Computed values

Ag2CdSiSe4 [Pmn21]
functional: PBEsol
hole eff. mass (directional harmonic avg.): 0.294 m₀
median photon energy of the optical transitions: 4.245 eV

In3ScO6 [R-3, no. 148], [11-20], [0001] shear strain component = +5.4%
functional: PBEsol
remark: doubtful
hole eff. mass (directional harmonic avg.): 2.225 m₀

IrInS4 [P2/m, no. 10]
functional: PBEsol
remark: doubtful: the gap is so narrow that the bands may be inverted
hole eff. mass (directional harmonic avg.): 0.718 m₀

C6H2B2Cl2S4 [P-1, no. 2]
functional: PBEsol+D3(BJ)
hole eff. mass (directional harmonic avg.): 1.212 m₀